## MgGaPSe (space group R3m)
r2SCAN+rVV10 results
E_f: -0.86 eV atom⁻¹

## ordered YbZr0.75Ti0.25O3 (space group P-1)
r2SCAN results
remark: the magnetic order is undecided
magnetic moment per atom: 0.00 μB per atom

## Zr2Mn2FeAl(112) (space group Cmcm)
r2SCAN results
γ_surf: 1.98 J/m^2

## YPbGe (space group Cmcm)
r2SCAN results
magnetic moment per atom: 0.00 μB per atom

## Ag2AuGe (space group Pmmn)
r2SCAN results
average volume per atom: 17.5 Å³ per atom

## Fe3NiAl4 (space group P4/mmm)
r2SCAN results
E_f: -0.34 eV atom⁻¹

## Hf3NiPt2(100) (space group Cmcm), no spin
r2SCAN results
E_vac − EF: 4.03 eV

## TlV3O8 (space group P21/m)
r2SCAN+rVV10 results
crystallographic density Dx: 5.13 g cm⁻³
signed distance to the hull of all other phases (positive above): -10 meV atom⁻¹
cohesive energy of the solid: 5.70 eV atom⁻¹

## Mg5TeSe3S (space group Cm), (101) surface
r2SCAN+rVV10 results
γ_surf: 0.52 J/m^2

## Sn(IO3)4 (space group P-1)
r2SCAN+rVV10 results
crystallographic density Dx: 5.21 g cm⁻³
signed distance to the hull of all other phases (positive above): 4 meV atom⁻¹
cohesive energy of the solid: 3.14 eV atom⁻¹

## Li2Cr2O7 (lithium dichromate) (space group Fdd2)
r2SCAN+rVV10 results
E_f: -1.99 eV atom⁻¹

## Y7Ni8AlF40 (space group P2)
r2SCAN+U results
E_f: -3.43 eV atom⁻¹

## Cu4S3 (space group P21212)
r2SCAN results
B0: 93 GPa

## NdInO3 (space group Pnma)
r2SCAN results
remark: without LO-TO splitting
highest optical phonon frequency at Γ: 615 cm^-1

## Cs2Pt3In5 (space group R-3m)
r2SCAN+rVV10 results
magnetic moment per atom: 0.00 μB per atom

## Mo2GeN (space group P-6m2)
r2SCAN results
magnetic moment per atom: 0.00 μB per atom

## Hf10InGa3C6Sb (space group P3m1)
PBEsol results
G-modulus: 93 GPa
E: 229 GPa

## Ba2GaTaO6 (space group P63mc)
r2SCAN results
E_f: -3.00 eV atom⁻¹

## Ti4Mo5Al23 (space group P4/mmm)
r2SCAN results
E_f: -0.35 eV atom⁻¹

## CaTi3VSiN3 (space group Cmcm)
r2SCAN results
B0: 126 GPa

## NaBaB6Se(100) (space group C2221)
r2SCAN results
ionisation energy: 2.77 eV

## WIr2 (space group P21/m)
r2SCAN results
mean energy for a set of vacant lattice sites: 2.46 eV

## AgHg (space group Pmma)
PBEsol results
E_f: 0.01 eV atom⁻¹

## Ag(BF4)F2 (space group P-1)
HSE06 results
calculated bandgap energy: 1.99 eV